| Compound | Space group | System | Method | Result |
|---|---|---|---|---|
| tin antimonide | P4/mmm | (100)-oriented surface, 12.4 Å thick | DFT (PBE) | average nearest-neighbour interatomic distance 3.005 angstrom; film thickness (nucleus to nucleus) 9.305 angstrom; separation of the closest pair of atoms 2.929 angstrom |
| TaNb2WO8 | Cmm2 | (010) surface, 10.5 Å film | DFT (PBEsol) | average nearest-neighbour interatomic distance 1.954 angstrom; film thickness (nucleus to nucleus) 9.709 angstrom; separation of the closest pair of atoms 1.860 angstrom |
| Co$_{5}$Ru | C2/m | (100)-oriented surface, 18.3 Å thick | DFT (PBEsol) | average nearest-neighbour interatomic distance 2.436 angstrom; film thickness (nucleus to nucleus) 16.25 angstrom; separation of the closest pair of atoms 2.406 angstrom |
| Sn$_{2}$Si$_{3}$CGe$_{4}$ | Imm2 | (010)-oriented surface, 6.0 Å thick | DFT (PBE) | average nearest-neighbour interatomic distance 2.372 angstrom; film thickness (nucleus to nucleus) 4.836 angstrom; separation of the closest pair of atoms 1.962 angstrom |
| CoLiAs | P4/nmm | (001)-oriented surface, 6.1 Å thick | DFT (r2SCAN) | average nearest-neighbour interatomic distance 2.436 angstrom; film thickness (nucleus to nucleus) 3.793 angstrom; separation of the closest pair of atoms 2.328 angstrom |
| Sb$_{2}$SeTe$_{2}$ | C2/m | (010)-oriented surface, 8.4 Å thick | DFT (PBEsol) | average nearest-neighbour interatomic distance 2.716 angstrom; film thickness (nucleus to nucleus) 6.425 angstrom; separation of the closest pair of atoms 2.590 angstrom |
| Al$_{6}$P$_{3}$Sb$_{2}$As | C2 | (100)-oriented surface, 6.1 Å thick | DFT (PBE) | average nearest-neighbour interatomic distance 2.422 angstrom; film thickness (nucleus to nucleus) 5.131 angstrom; separation of the closest pair of atoms 2.342 angstrom |
| Fe4Ni | Fmmm | (010) surface, 3.9 Å film | DFT (PBEsol) | average nearest-neighbour interatomic distance 2.377 angstrom; film thickness (nucleus to nucleus) 1.927 angstrom; separation of the closest pair of atoms 2.330 angstrom |
| ordered Ga$_{0.5}$In$_{0.5}$N | R$\bar{3}$m | (11$\bar{2}$0)-oriented surface, 6.3 Å thick | DFT (PBE) | average nearest-neighbour interatomic distance 2.025 angstrom; film thickness (nucleus to nucleus) 5.148 angstrom; separation of the closest pair of atoms 1.932 angstrom |
| Sn$_{2}$Ti$_{3}$Sb$_{2}$ | C2/m | (001)-oriented surface, 16.1 Å thick | DFT (PBEsol) | average nearest-neighbour interatomic distance 2.721 angstrom; film thickness (nucleus to nucleus) 13.85 angstrom; separation of the closest pair of atoms 2.631 angstrom |
| ordered Sb$_{2}$Se$_{0.5}$Te$_{2.5}$ | P2/m | 2D sheet, 1-layer slab | r²SCAN+D3(BJ) | average nearest-neighbour interatomic distance 2.993 angstrom; separation of the outermost nuclei along the surface normal 7.385 angstrom; lattice constant a 4.220 angstrom; unit-cell parameter b 7.302 angstrom |
| AuCu3-type Ga$_{3}$Lu | - | (111)-oriented surface, 4.8 Å thick | DFT (r2SCAN) | average nearest-neighbour interatomic distance 2.663 angstrom; film thickness (nucleus to nucleus) 2.563 angstrom; separation of the closest pair of atoms 2.610 angstrom |